First-principles data

SCAN predicts that tetragonal NbFeBa2O6 (No. 123) (P4/mmm starting geometry) (remark: not the ground state) has a net spin moment of 0.47 μB per atom.
r2SCAN gives tetragonal Mn2KCsF6 (No. 123) a net spin moment of 0.00 μB per atom.